{"compound": "Nd₂Rh₂Al", "space_group": "No. 15", "system": "(100) facet", "method": "r²SCAN", "adsorption energy of N by r2SCAN [eV]": -1.43}